Formula	Symmetry	Method	Remark	Result
NaLi2TiBr6	P1	r2SCAN+U+rVV10 shifted to the HSE06 gap	-	calculated onset above band gap 0.17 eV; onset of direct absorption at 10 per μm 3.79 eV; direct absorption at 589 nm 0.00 per μm; efficiency of an ideal solar cell 0.5 μm thick by direct absorption 4.1 %
Rb3KAu2Sb2	Pm	r2SCAN+rVV10 shifted to the HSE06 gap	-	calculated onset above band gap 0.42 eV; onset of direct absorption at 10 per μm 2.36 eV; direct absorption at 589 nm 2.6 per μm; efficiency of an ideal solar cell 0.5 μm thick by direct absorption 21.5 %
Ag2RaS4Sn	I222	r2SCAN+rVV10 shifted to the HSE06 gap	-	calculated onset above band gap 1.45 eV; onset of direct absorption at 10 per μm 3.31 eV; direct absorption at 589 nm 0.086 per μm; efficiency of an ideal solar cell 0.5 μm thick by direct absorption 4.6 %
ZnScInSe3	P21/m	r2SCAN+rVV10 shifted to the HSE06 gap	-	calculated onset above band gap 0.89 eV; onset of direct absorption at 10 per μm 2.71 eV; direct absorption at 589 nm 0.63 per μm; efficiency of an ideal solar cell 0.5 μm thick by direct absorption 11.2 %
Cs4O5Re	I4	r2SCAN+rVV10 shifted to the HSE06 gap	-	calculated onset above band gap 0.05 eV; onset of direct absorption at 10 per μm 2.10 eV; direct absorption at 589 nm 11 per μm; efficiency of an ideal solar cell 0.5 μm thick by direct absorption 15.5 %
2H-tantalum diselenide	-	r2SCAN+rVV10 shifted to the HSE06 gap	-	calculated onset above band gap 0.10 eV; onset of direct absorption at 10 per μm 0.71 eV; direct absorption at 589 nm 11 per μm; efficiency of an ideal solar cell 0.5 μm thick by direct absorption 12.7 %
LaPr2Te6Tl3	C2/m	r2SCAN+rVV10 shifted to the HSE06 gap	4f levels left out	calculated onset above band gap 1.20 eV; onset of direct absorption at 10 per μm 2.84 eV; direct absorption at 589 nm 0.023 per μm; efficiency of an ideal solar cell 0.5 μm thick by direct absorption 6.5 %
Ag2Cl2HgSe	Cmc2_1	r2SCAN+rVV10 shifted to the HSE06 gap	-	calculated onset above band gap 0.43 eV; onset of direct absorption at 10 per μm 3.55 eV; direct absorption at 589 nm 0.00 per μm; efficiency of an ideal solar cell 0.5 μm thick by direct absorption 7.1 %
ordered RuSb0.5As1.5	Pm	r2SCAN shifted to the HSE06 gap	-	calculated onset above band gap 0.60 eV; onset of direct absorption at 10 per μm 1.58 eV; direct absorption at 589 nm 24 per μm; efficiency of an ideal solar cell 0.5 μm thick by direct absorption 12.8 %
BiCa2Cs2Sb	P4mm	r2SCAN shifted to the HSE06 gap with spin–orbit coupling	-	calculated onset above band gap 0.21 eV; onset of direct absorption at 10 per μm 2.27 eV; direct absorption at 589 nm 6.3 per μm; efficiency of an ideal solar cell 0.5 μm thick by direct absorption 24.1 %
ordered Ge0.4375Si0.5625	P1	r2SCAN shifted to the HSE06 gap	-	calculated onset above band gap 1.31 eV; onset of direct absorption at 10 per μm 2.69 eV; direct absorption at 589 nm 0.35 per μm; efficiency of an ideal solar cell 0.5 μm thick by direct absorption 8.6 %
Br3Cs3F	C2/m	r2SCAN+rVV10 shifted to the HSE06 gap	-	calculated onset above band gap 0.06 eV; onset of direct absorption at 10 per μm 2.40 eV; direct absorption at 589 nm 0.00 per μm; efficiency of an ideal solar cell 0.5 μm thick by direct absorption 13.8 %
CrMg30O32Zn	P4/mmm	r2SCAN+U shifted to the HSE06 gap	-	calculated onset above band gap 3.44 eV; onset of direct absorption at 10 per μm 6.98 eV; direct absorption at 589 nm 0.00 per μm; efficiency of an ideal solar cell 0.5 μm thick by direct absorption 0.4 %
V6O11F	P1	r2SCAN+U shifted to the HSE06 gap	-	calculated onset above band gap 0.29 eV; onset of direct absorption at 10 per μm 1.76 eV; direct absorption at 589 nm 14 per μm; efficiency of an ideal solar cell 0.5 μm thick by direct absorption 22.7 %
Ag3F4	I-42d	r2SCAN shifted to the HSE06 gap	-	calculated onset above band gap 0.18 eV; onset of direct absorption at 10 per μm 1.76 eV; efficiency of an ideal solar cell 0.5 μm thick by direct absorption 25.5 %
Ba3S9SnU2	P-3m1	r2SCAN+rVV10 shifted to the HSE06 gap	-	calculated onset above band gap 0.29 eV; onset of direct absorption at 10 per μm 1.24 eV; direct absorption at 589 nm 9.7 per μm; efficiency of an ideal solar cell 0.5 μm thick by direct absorption 22.7 %
Sr2CaSnSe4	P2/m	r2SCAN+rVV10 shifted to the HSE06 gap	-	calculated onset above band gap 0.18 eV; onset of direct absorption at 10 per μm 3.14 eV; direct absorption at 589 nm 0.00 per μm; efficiency of an ideal solar cell 0.5 μm thick by direct absorption 11.4 %
BeGeSb2	I-42d	r2SCAN+rVV10 shifted to the HSE06 gap	-	calculated onset above band gap 1.19 eV; onset of direct absorption at 10 per μm 1.90 eV; direct absorption at 589 nm 27 per μm; efficiency of an ideal solar cell 0.5 μm thick by direct absorption 4.8 %
AcBi2O4Br	P4/mmm	r2SCAN shifted to the HSE06 gap with spin–orbit coupling	-	calculated onset above band gap 1.00 eV; onset of direct absorption at 10 per μm 3.24 eV; direct absorption at 589 nm 0.00 per μm; efficiency of an ideal solar cell 0.5 μm thick by direct absorption 4.8 %
Gd6O12Po	R-3	r2SCAN shifted to the HSE06 gap	-	calculated onset above band gap 0.19 eV; onset of direct absorption at 10 per μm 3.82 eV; direct absorption at 589 nm 0.00 per μm; efficiency of an ideal solar cell 0.5 μm thick by direct absorption 6.8 %
CdAlSbS	R3m	r2SCAN+rVV10 shifted to the HSE06 gap	-	calculated onset above band gap 1.01 eV; onset of direct absorption at 10 per μm 3.26 eV; direct absorption at 589 nm 1.4 per μm; efficiency of an ideal solar cell 0.5 μm thick by direct absorption 16.0 %
Al5CuSe8	C2	r2SCAN shifted to the HSE06 gap	-	calculated onset above band gap 0.39 eV; onset of direct absorption at 10 per μm 3.74 eV; direct absorption at 589 nm 0.00 per μm; efficiency of an ideal solar cell 0.5 μm thick by direct absorption 9.2 %
Na2Pu2Se6U	C2/m	r2SCAN+rVV10 shifted to the HSE06 gap	-	calculated onset above band gap 0.05 eV; onset of direct absorption at 10 per μm 2.09 eV; efficiency of an ideal solar cell 0.5 μm thick by direct absorption 24.5 %
Ga2Ru	Fddd	r2SCAN shifted to the HSE06 gap	-	calculated onset above band gap 0.94 eV; onset of direct absorption at 10 per μm 1.65 eV; direct absorption at 589 nm 70 per μm; efficiency of an ideal solar cell 0.5 μm thick by direct absorption 7.7 %